First-principles data

Crystal  System  Method  Remark  Result
CO on H-terminated 4H-SiC(0001̄), all top-layer C dangling bonds capped by H  non-dissociative adsorption, θ = 1.02 nm⁻²  r²SCAN+rVV10  not checked against measurements  E_ads (negative for stable adsorption) -0.10 eV
Ti(N(CH3)2)2Cl2 adsorbed on Si-terminated C54-TiSi2(111) precovered with 17.6 Ti per nm²  periodic surface cell of 1.36 square nanometres  RPBE//rev-vdW-DF2  the same calculation in rev-vdW-DF2 missed its lab check on clean surfaces; the program warned about an electronic state; an adsorbed state may be short-lived; it may split as it lands  adsorption energy (negative values indicate binding) -2.27 eV; adsorption energy relative to that on the clean surface (positive = destabilized) -2.45 eV
PH₃ adsorbate on a clean GaP(110) substrate  non-dissociative adsorption, θ = 0.80 nm⁻²  HSE06-D3//r²SCAN+rVV10  the same calculation in r2SCAN+rVV10 missed its lab check  E_ads (negative for stable adsorption) -1.01 eV
HF* on Si-terminated IrSi(011) (b < a < c) at a preadsorbed F coverage of 10.2 nm⁻²  periodic surface cell of 1.57 square nanometres  rev-vdW-DF2  this method missed its lab check on clean surfaces; the surface itself rearranges; the layer rearranges into a lower form than its reference; an adsorbed state may be short-lived; the layer has a lower arrangement that the search missed; the search may have missed a lower arrangement of the layer; may include a further rebuilding of the surface  adsorption energy (negative values indicate binding) -0.27 eV; adsorption energy relative to that on the clean surface (positive = destabilized) 0.06 eV